Computed values

* calcium chromium nitride Ca2CrN3 (space group P-1, #2): r²SCAN + SOC (remark: The undoped crystal's own electrons and holes change the coefficient by 10 μV/K or more up to 10¹⁹ per cm³ at 900 K, and the second set's often at heavier doping and lower temperature too. Those values, of which some even have their sign reversed, hang on the gap, and on giving electrons and holes the same relaxation time. r2SCAN usually makes a gap too narrow. HSE06 gives these bands a gap of 2.04 eV) intrinsic thermopower along the most conductive direction at 600 K -635 uV/K, intrinsic thermopower along the most conductive direction at 900 K -485 uV/K, intrinsic S at T = 600 K along the principal axis with the second-largest σ -107 uV/K, intrinsic S at T = 900 K along the principal axis with the second-largest σ -107 uV/K, Seebeck coefficient α without doping (third most conductive axis, T = 600 K) -133 uV/K, Seebeck coefficient α without doping (third most conductive axis, T = 900 K) -195 uV/K
* cubic tungsten trioxide: HSE06 + SOC thermoelectric power of the undoped crystal at 900 K -651 uV/K
* Ga2PSb (space group I-42d, #122): r²SCAN + SOC (remark: The undoped crystal's own electrons and holes change the coefficient by 10 μV/K or more up to 10¹⁸ per cm³ at 900 K, and the second set's often at heavier doping and lower temperature too. Those values hang on the gap, and on giving electrons and holes the same relaxation time. r2SCAN usually makes a gap too narrow. HSE06 gives these bands a gap of 1.53 eV) intrinsic a-axis thermopower at 600 K -492 uV/K, intrinsic a-axis thermopower at 900 K -354 uV/K, Seebeck coefficient along c at zero doping and T = 600 K -342 uV/K, Seebeck coefficient along c at zero doping and T = 900 K -239 uV/K
* Cu2MgGeSe4 (space group I-42m): r²SCAN + SOC (remark: The undoped crystal's own electrons and holes change the coefficient by 10 μV/K or more up to 10¹⁸ per cm³ at 600 K and up to 10¹⁹ at 900 K, and the second set's often at heavier doping and lower temperature too. Those values, of which some even have their sign reversed, hang on the gap, and on giving electrons and holes the same relaxation time. r2SCAN usually makes a gap too narrow. HSE06 gives these bands a gap of 1.15 eV) thermoelectric power of the undoped crystal at 300 K -540 uV/K, thermoelectric power of the undoped crystal at 600 K -250 uV/K, thermoelectric power of the undoped crystal at 900 K -151 uV/K
* Ba6SSe3Te2 (space group C2/m, #12): r²SCAN + SOC intrinsic thermopower along the most conductive direction at 900 K -323 uV/K, intrinsic S at T = 900 K along the principal axis with the second-largest σ -490 uV/K, Seebeck coefficient α without doping (third most conductive axis, T = 900 K) -781 uV/K
* hafnium disulfide (space group R-3m, #166): HSE06 + SOC intrinsic a-axis thermopower at 900 K -494 uV/K, Seebeck coefficient along c at zero doping and T = 900 K 202 uV/K
* wurtz-stannite AgCd2GaS4: r²SCAN + SOC intrinsic a-axis thermopower at 900 K -787 uV/K, undoped thermopower at 900 K with ∇T along b -696 uV/K, Seebeck coefficient along c at zero doping and T = 900 K -763 uV/K
* titanium cobalt arsenide TiCoAs (space group Pnma, #62): r²SCAN + SOC (remark: The undoped crystal's own electrons and holes change the coefficient by 10 μV/K or more up to 10²¹ per cm³ at 300 K, up to 10²¹ at 600 K and up to 10²¹ at 900 K, and the second set's often at heavier doping and lower temperature too. Those values, of which some even have their sign reversed, hang on the overlap, and on giving electrons and holes the same relaxation time. r2SCAN can close a real gap. HSE06 gives these bands no gap) thermoelectric power of the undoped crystal at 300 K -4 uV/K, thermoelectric power of the undoped crystal at 600 K -11 uV/K, thermoelectric power of the undoped crystal at 900 K -8 uV/K